- Cl4CrLi2 (C2/c): ωB97X (remark: not the ground state) calculated E_LUMO − E_HOMO 8.801 eV, maximum site-projected spin moment 3.689 Bohr magnetons
- cinnabar-type cadmium telluride, Cl-for-Te substitution, 1 of 12 replaced: DFT-PBEsol calculated E_LUMO − E_HOMO 0.000 eV
- F4PdSr (I4/mcm): DFT-HSE06 calculated E_LUMO − E_HOMO 3.654 eV
- Al4Ga2N3P3 (P3m1): DFT-r2SCAN calculated E_LUMO − E_HOMO 0.000 eV
- In6PSb5 (Cm), neutral P-on-Sb antisite (site 2 of 5), 36-atom cell: DFT-PBEsol calculated E_LUMO − E_HOMO 0.000 eV
- Sr3NBi (Pm-3m), Ge substituting for N, 1 in 7: DFT-HSE06 calculated E_LUMO − E_HOMO 0.000 eV
- CuGe2P3 (Cc), neutral Ge-on-P antisite (site 2 of 3), 36-atom cell: DFT-PBEsol calculated E_LUMO − E_HOMO 0.000 eV
- haradaite (O7Si2SrV), P-for-O substitution (site 4 of 4), 1 of 28 replaced: vdW-DF2 calculated E_LUMO − E_HOMO 0.252 eV
- Ag5F8In (I-4), neutral vacancy on the Ag sublattice (4-fold site), supercell of 28 atoms: DFT-HSE06 calculated E_LUMO − E_HOMO 2.178 eV, net spin magnetisation per cell 1 Bohr magnetons, maximum site-projected spin moment 0.620 Bohr magnetons
- tiemannite (mercury selenide), Al-for-Hg substitution, 1 of 16 replaced: r2SCAN+rVV10 calculated E_LUMO − E_HOMO 0.000 eV
- As4Ga2In5P3 (Cm), neutral vacancy on the As sublattice (site 2 of 4), supercell of 42 atoms: r2SCANh (remark: doubtful) calculated E_LUMO − E_HOMO 0.000 eV, net spin magnetisation per cell 0.500 Bohr magnetons, maximum site-projected spin moment 0.074 Bohr magnetons
- Fr3SeTe (P3), Sb-for-Se substitution, 1 of 6 replaced: DFT-HSE06 calculated E_LUMO − E_HOMO 0.851 eV, net spin magnetisation per cell 1 Bohr magnetons, maximum site-projected spin moment 0.435 Bohr magnetons
- F4PdZn (I-4), neutral vacancy on the Pd sublattice, supercell of 24 atoms: DSH calculated E_LUMO − E_HOMO 2.544 eV, maximum site-projected spin moment 0.768 Bohr magnetons
- SiSnTe3 (P-1): DFT-PBEsol calculated E_LUMO − E_HOMO 0.000 eV
- AlAs2Ga3Sb2 (P1): DFT-r2SCAN calculated E_LUMO − E_HOMO 0.022 eV
- As3Ga5InSb3 (Cm): LDA (VWN) (remark: doubtful: the k-points may have missed a band edge, or a crossing of bands) calculated E_LUMO − E_HOMO 0.096 eV
- BaWO4 (C2/c), Pd substituting for W, 1 in 4: RS-DDH calculated E_LUMO − E_HOMO 3.727 eV
- Sc3GaAl4N8 (Cm), neutral N vacancy (site 2 of 8), 32-atom cell: DFT-r2SCAN calculated E_LUMO − E_HOMO 0.000 eV
- Hg4MgTe5 (R3m): vdW-DF-cx calculated E_LUMO − E_HOMO 0.072 eV
- KTe5Tl (Cm): r2SCAN+rVV10 calculated E_LUMO − E_HOMO 0.077 eV
- cubic hafnium pyrovanadate (Pa-3), Cd-for-vanadium substitution, 1 of 8 replaced: DFT-HSE06 calculated E_LUMO − E_HOMO 2.789 eV, net spin magnetisation per cell 3 Bohr magnetons, maximum site-projected spin moment 0.654 Bohr magnetons
- Cd2HgO3 (R-3m), Tl-for-Cd substitution, 1 of 8 replaced: DFT-r2SCAN calculated E_LUMO − E_HOMO 0.000 eV
- D019 trititanium aluminide, Cd-for-Ti substitution, 1 of 18 replaced: DFT-PBEsol calculated E_LUMO − E_HOMO 0.000 eV
- Ge3Se4Sn2Te (Cm), neutral vacancy on the Sn sublattice (next to 5 Se and 1 Te), supercell of 30 atoms: DFT-PBEsol calculated E_LUMO − E_HOMO 0.000 eV, calculated largest energy gap near the Fermi level 0.225 eV